The (10-10) surface of Nb10Ge7 (P-31m) (13.4 Å film) was studied in r2SCAN+rVV10, where its E_vac − E_F equals 4.7 eV.